First-principles data

Formula	Space group	System	Functional	Result
TiCoP	Pnma	-	a learned potential, harmonic, on a structure that the potential relaxed and DFT didn't	MLIP-predicted lowest ω_opt(Γ) (< 0 if imaginary) 162 cm⁻¹; highest zone-centre mode wavenumber from an ML force field neglecting LO/TO splitting 439 cm⁻¹; MLIP-predicted frequency of the softest cell-doubling mode (negative for an unstable mode) 108 cm⁻¹; wavenumber of the largest imaginary mode from a machine-learned force field (written as negative, 0 if absent) 0 cm⁻¹; phonon ω_max (MLIP) 448 cm⁻¹; mean phonon frequency ⟨ω⟩ (MLIP) 287 cm⁻¹
HfIrGe	P-62m, no. 189	-	a learned potential, harmonic, on a structure that the potential relaxed and DFT didn't	MLIP-predicted lowest ω_opt(Γ) (< 0 if imaginary) 14 cm⁻¹; highest zone-centre mode wavenumber from an ML force field neglecting LO/TO splitting 268 cm⁻¹; MLIP-predicted frequency of the softest cell-doubling mode (negative for an unstable mode) 44 cm⁻¹; wavenumber of the largest imaginary mode from a machine-learned force field (written as negative, 0 if absent) 0 cm⁻¹; phonon ω_max (MLIP) 282 cm⁻¹; mean phonon frequency ⟨ω⟩ (MLIP) 154 cm⁻¹
KCu3S2	P-3m1	element: K	a learned potential, harmonic, on a structure that the potential relaxed and DFT didn't	MLIP-predicted lowest ω_opt(Γ) (< 0 if imaginary) 70 cm⁻¹; highest zone-centre mode wavenumber from an ML force field neglecting LO/TO splitting 435 cm⁻¹; MLIP-predicted frequency of the softest cell-doubling mode (negative for an unstable mode) 39 cm⁻¹; wavenumber of the largest imaginary mode from a machine-learned force field (written as negative, 0 if absent) 0 cm⁻¹; phonon ω_max (MLIP) 443 cm⁻¹; mean phonon frequency ⟨ω⟩ (MLIP) 174 cm⁻¹
RbLa2CuTeSe3	Cmcm	element: Cu	a learned potential, harmonic, on a structure that the potential relaxed and DFT didn't	MLIP-predicted lowest ω_opt(Γ) (< 0 if imaginary) 31 cm⁻¹; highest zone-centre mode wavenumber from an ML force field neglecting LO/TO splitting 210 cm⁻¹; MLIP-predicted frequency of the softest cell-doubling mode (negative for an unstable mode) 20 cm⁻¹; wavenumber of the largest imaginary mode from a machine-learned force field (written as negative, 0 if absent) 0 cm⁻¹; phonon ω_max (MLIP) 224 cm⁻¹; mean phonon frequency ⟨ω⟩ (MLIP) 111 cm⁻¹
GdCrH9	P-6m2, no. 187	element: H	a learned potential, harmonic, on a structure that the potential relaxed and DFT didn't	MLIP-predicted lowest ω_opt(Γ) (< 0 if imaginary) 89 cm⁻¹; highest zone-centre mode wavenumber from an ML force field neglecting LO/TO splitting 2074 cm⁻¹; MLIP-predicted frequency of the softest cell-doubling mode (negative for an unstable mode) 55 cm⁻¹; wavenumber of the largest imaginary mode from a machine-learned force field (written as negative, 0 if absent) 0 cm⁻¹; phonon ω_max (MLIP) 2089 cm⁻¹; mean phonon frequency ⟨ω⟩ (MLIP) 959 cm⁻¹
Li2WO4	C2/c	-	a learned potential, harmonic, on a structure that the potential relaxed and DFT didn't	MLIP-predicted lowest ω_opt(Γ) (< 0 if imaginary) 86 cm⁻¹; highest zone-centre mode wavenumber from an ML force field neglecting LO/TO splitting 927 cm⁻¹; MLIP-predicted frequency of the softest cell-doubling mode (negative for an unstable mode) 69 cm⁻¹; phonon ω_max (MLIP) 977 cm⁻¹; mean phonon frequency ⟨ω⟩ (MLIP) 404 cm⁻¹; ω_upper/ω_lower of the lowest phonon gap (MLIP, 1 if none) 1.04
BaTlPbH	P3m1, no. 156	element: Ba	PET-OMAD, harmonic, on a structure that the potential relaxed and DFT didn't	MLIP-predicted lowest ω_opt(Γ) (< 0 if imaginary) 70 cm⁻¹; highest zone-centre mode wavenumber from an ML force field neglecting LO/TO splitting 759 cm⁻¹; MLIP-predicted frequency of the softest cell-doubling mode (negative for an unstable mode) 11 cm⁻¹; wavenumber of the largest imaginary mode from a machine-learned force field (written as negative, 0 if absent) 0 cm⁻¹; phonon ω_max (MLIP) 900 cm⁻¹; mean phonon frequency ⟨ω⟩ (MLIP) 207 cm⁻¹
ZrTiTc5	I4mm, no. 107	-	a learned potential, harmonic, on a structure that the potential relaxed and DFT didn't	MLIP-predicted lowest ω_opt(Γ) (< 0 if imaginary) 95 cm⁻¹; highest zone-centre mode wavenumber from an ML force field neglecting LO/TO splitting 293 cm⁻¹; MLIP-predicted frequency of the softest cell-doubling mode (negative for an unstable mode) -63 cm⁻¹; wavenumber of the largest imaginary mode from a machine-learned force field (written as negative, 0 if absent) -63 cm⁻¹; phonon ω_max (MLIP) 312 cm⁻¹
Cs2PbPdCl6	Fm-3m	element: Cs	PET-OMAD, harmonic (on a structure that the potential relaxed and DFT didn't)	MLIP-predicted lowest ω_opt(Γ) (< 0 if imaginary) 41 cm⁻¹; highest zone-centre mode wavenumber from an ML force field neglecting LO/TO splitting 273 cm⁻¹; MLIP-predicted frequency of the softest cell-doubling mode (negative for an unstable mode) -18 cm⁻¹; wavenumber of the largest imaginary mode from a machine-learned force field (written as negative, 0 if absent) -18 cm⁻¹; phonon ω_max (MLIP) 273 cm⁻¹
CsSrP	P4/nmm, no. 129	element: Cs	PET-MAD, harmonic (on a structure that the potential relaxed and DFT didn't)	MLIP-predicted lowest ω_opt(Γ) (< 0 if imaginary) 37 cm⁻¹; highest zone-centre mode wavenumber from an ML force field neglecting LO/TO splitting 199 cm⁻¹; MLIP-predicted frequency of the softest cell-doubling mode (negative for an unstable mode) 7 cm⁻¹; wavenumber of the largest imaginary mode from a machine-learned force field (written as negative, 0 if absent) 0 cm⁻¹; phonon ω_max (MLIP) 246 cm⁻¹; mean phonon frequency ⟨ω⟩ (MLIP) 113 cm⁻¹
Be6CH4Cl12	I-43m, no. 217	-	a learned potential, harmonic, on a structure that the potential relaxed and DFT didn't	MLIP-predicted lowest ω_opt(Γ) (< 0 if imaginary) -30 cm⁻¹; highest zone-centre mode wavenumber from an ML force field neglecting LO/TO splitting 3144 cm⁻¹; MLIP-predicted frequency of the softest cell-doubling mode (negative for an unstable mode) -32 cm⁻¹; phonon ω_max (MLIP) 3145 cm⁻¹
K2Ni3Te4	Fmmm, no. 69	-	a learned potential, harmonic, on a structure that the potential relaxed and DFT didn't	MLIP-predicted lowest ω_opt(Γ) (< 0 if imaginary) 63 cm⁻¹; highest zone-centre mode wavenumber from an ML force field neglecting LO/TO splitting 270 cm⁻¹; MLIP-predicted frequency of the softest cell-doubling mode (negative for an unstable mode) 18 cm⁻¹; wavenumber of the largest imaginary mode from a machine-learned force field (written as negative, 0 if absent) 0 cm⁻¹; phonon ω_max (MLIP) 271 cm⁻¹; mean phonon frequency ⟨ω⟩ (MLIP) 129 cm⁻¹
ordered K0.5Na0.5Cl	Imma, no. 74	element: Na	a learned potential, harmonic, on a structure that the potential relaxed and DFT didn't	MLIP-predicted lowest ω_opt(Γ) (< 0 if imaginary) 48 cm⁻¹; highest zone-centre mode wavenumber from an ML force field neglecting LO/TO splitting 213 cm⁻¹; MLIP-predicted frequency of the softest cell-doubling mode (negative for an unstable mode) 27 cm⁻¹; wavenumber of the largest imaginary mode from a machine-learned force field (written as negative, 0 if absent) 0 cm⁻¹; phonon ω_max (MLIP) 253 cm⁻¹; mean phonon frequency ⟨ω⟩ (MLIP) 129 cm⁻¹
Na3PO4	Pnma	-	a learned potential, harmonic, on a structure that the potential relaxed and DFT didn't	MLIP-predicted lowest ω_opt(Γ) (< 0 if imaginary) 63 cm⁻¹; highest zone-centre mode wavenumber from an ML force field neglecting LO/TO splitting 1109 cm⁻¹; MLIP-predicted frequency of the softest cell-doubling mode (negative for an unstable mode) 48 cm⁻¹; phonon ω_max (MLIP) 1134 cm⁻¹; mean phonon frequency ⟨ω⟩ (MLIP) 392 cm⁻¹; ω_upper/ω_lower of the lowest phonon gap (MLIP, 1 if none) 1.26
GeIr2Se3	R-3, no. 148	element: Ge	a learned potential, harmonic, on a structure that the potential relaxed and DFT didn't	MLIP-predicted lowest ω_opt(Γ) (< 0 if imaginary) 90 cm⁻¹; highest zone-centre mode wavenumber from an ML force field neglecting LO/TO splitting 267 cm⁻¹; MLIP-predicted frequency of the softest cell-doubling mode (negative for an unstable mode) 62 cm⁻¹; wavenumber of the largest imaginary mode from a machine-learned force field (written as negative, 0 if absent) 0 cm⁻¹; phonon ω_max (MLIP) 269 cm⁻¹; mean phonon frequency ⟨ω⟩ (MLIP) 177 cm⁻¹
ZrSeO3F2	Pnma, no. 62	-	a learned potential, harmonic, on a structure that the potential relaxed and DFT didn't	MLIP-predicted lowest ω_opt(Γ) (< 0 if imaginary) 34 cm⁻¹; highest zone-centre mode wavenumber from an ML force field neglecting LO/TO splitting 943 cm⁻¹; MLIP-predicted frequency of the softest cell-doubling mode (negative for an unstable mode) 27 cm⁻¹; phonon ω_max (MLIP) 975 cm⁻¹; ω_upper/ω_lower of the lowest phonon gap (MLIP, 1 if none) 1.24; ZPE (MLIP) 66.3 meV per atom